[r²SCAN+rVV10] LaPtNi3Pd intermetallic [Imma]: volume = 15.6 Å³/atom
[r²SCAN] titanium tantalum zinc carbide TiTaZnC [R3m], (11-20)-oriented surface, 7.7 Å film: mean distance to the nearest neighbour = 2.174 Å, distance between the film's outermost nuclei = 6.124 Å, shortest distance between two atoms = 2.018 Å